Calculated properties

EuB₂O₃F₂ (No. 150) by r²SCAN+U, with Eu²⁺ and U = 5 eV → energy position of the first unoccupied 4f state from r²SCAN+U 13.3 eV, energy position of the topmost occupied 4f state from r²SCAN+U 2.6 eV
NaEuAsS4 (Ama2) by r²SCAN+U, with Eu²⁺ and U = 5 eV → energy position of the first unoccupied 4f state from r²SCAN+U 10.8 eV, energy position of the topmost occupied 4f state from r²SCAN+U 0.4 eV
EuMg(CO₃)₂ (No. 155) by r²SCAN+U, with Eu²⁺ and U = 5 eV → energy position of the first unoccupied 4f state from r²SCAN+U 12.6 eV, energy position of the topmost occupied 4f state from r²SCAN+U 1.9 eV
Eu₈Bi₄H₂O (No. 139) by r²SCAN+U, with Eu²⁺ and U = 5 eV → energy position of the first unoccupied 4f state from r²SCAN+U 8.5 eV, energy position of the topmost occupied 4f state from r²SCAN+U -1.5 eV
EuZr(BO₃)₂ (No. 148) by r²SCAN+U, with Eu²⁺ and U = 5 eV → energy position of the first unoccupied 4f state from r²SCAN+U 13.1 eV, energy position of the topmost occupied 4f state from r²SCAN+U 2.4 eV
Eu(OCN)₂ (No. 43) by r²SCAN+U, with Eu²⁺ and U = 5 eV → energy position of the first unoccupied 4f state from r²SCAN+U 13.1 eV, energy position of the topmost occupied 4f state from r²SCAN+U 2.2 eV
EuBe₃Al₂O₇ (No. 8) by r²SCAN+U, with Eu²⁺ and U = 5 eV → energy position of the first unoccupied 4f state from r²SCAN+U 12.9 eV, energy position of the topmost occupied 4f state from r²SCAN+U 2.2 eV
LiEuGaF₆ (No. 149) by r²SCAN+U, with Eu²⁺ and U = 5 eV → energy position of the first unoccupied 4f state from r²SCAN+U 15.4 eV, energy position of the topmost occupied 4f state from r²SCAN+U 4.7 eV
KEuPO₄ (No. 11) by r²SCAN+U, with Eu²⁺ and U = 5 eV → energy position of the first unoccupied 4f state from r²SCAN+U 13.1 eV, energy position of the topmost occupied 4f state from r²SCAN+U 2.5 eV
Eu3(BO3)2 (R-3m) by r²SCAN+U, with Eu²⁺ and U = 5 eV → energy position of the first unoccupied 4f state from r²SCAN+U 12.1 eV, energy position of the topmost occupied 4f state from r²SCAN+U 2.0 eV
EuB₂S₄ (No. 97) by r²SCAN+U, with Eu²⁺ and U = 5 eV → energy position of the first unoccupied 4f state from r²SCAN+U 10.3 eV, energy position of the topmost occupied 4f state from r²SCAN+U -0.3 eV
Eu₂H₂S (No. 164) by r²SCAN+U, with Eu²⁺ and U = 5 eV → energy position of the first unoccupied 4f state from r²SCAN+U 10.9 eV, energy position of the topmost occupied 4f state from r²SCAN+U 0.7 eV
EuGaPO₄ (No. 11) by r²SCAN+U, with Eu²⁺ and U = 5 eV → energy position of the first unoccupied 4f state from r²SCAN+U 11.9 eV, energy position of the topmost occupied 4f state from r²SCAN+U 1.2 eV
Eu2ZnH4Cl2 (P3) by r²SCAN+U, with Eu²⁺ and U = 5 eV → energy position of the first unoccupied 4f state from r²SCAN+U 11.2 eV, energy position of the topmost occupied 4f state from r²SCAN+U 0.9 eV
EuBe₂(BO₃)₂ (No. 2) by r²SCAN+U, with Eu²⁺ and U = 5 eV → energy position of the first unoccupied 4f state from r²SCAN+U 13.1 eV, energy position of the topmost occupied 4f state from r²SCAN+U 2.5 eV
LiEuGaS₃ (No. 12) by r²SCAN+U, with Eu²⁺ and U = 5 eV → energy position of the first unoccupied 4f state from r²SCAN+U 10.8 eV, energy position of the topmost occupied 4f state from r²SCAN+U 0.5 eV
NaEu₂InS₄ (No. 121) by r²SCAN+U, with Eu²⁺ and U = 5 eV → energy position of the first unoccupied 4f state from r²SCAN+U 10.0 eV, energy position of the topmost occupied 4f state from r²SCAN+U -0.2 eV
EuIrGa₂ (No. 63) by r²SCAN+U, with Eu²⁺ and U = 5 eV → energy position of the first unoccupied 4f state from r²SCAN+U 8.9 eV, energy position of the topmost occupied 4f state from r²SCAN+U -1.3 eV
SrEuCl₂F₂ (No. 99) by r²SCAN+U, with Eu²⁺ and U = 5 eV → energy position of the first unoccupied 4f state from r²SCAN+U 13.4 eV, energy position of the topmost occupied 4f state from r²SCAN+U 2.6 eV
Eu₃Mg₂P₂Br₄ (No. 164) by r²SCAN+U, with Eu²⁺ and U = 5 eV → energy position of the first unoccupied 4f state from r²SCAN+U 9.8 eV, energy position of the topmost occupied 4f state from r²SCAN+U -0.5 eV
fluorite EuF₂ by r²SCAN+U, with Eu²⁺ and U = 5 eV → energy position of the first unoccupied 4f state from r²SCAN+U 15.6 eV, energy position of the topmost occupied 4f state from r²SCAN+U 4.9 eV
EuSeO₃ (No. 31) by r²SCAN+U, with Eu²⁺ and U = 5 eV → energy position of the first unoccupied 4f state from r²SCAN+U 12.7 eV, energy position of the topmost occupied 4f state from r²SCAN+U 2.3 eV
EuIrPt (No. 74) by r²SCAN+U, with Eu²⁺ and U = 5 eV → energy position of the first unoccupied 4f state from r²SCAN+U 9.0 eV, energy position of the topmost occupied 4f state from r²SCAN+U -0.9 eV
EuB₄O₆F₂ (No. 147) by r²SCAN+U, with Eu²⁺ and U = 5 eV → energy position of the first unoccupied 4f state from r²SCAN+U 13.6 eV, energy position of the topmost occupied 4f state from r²SCAN+U 2.9 eV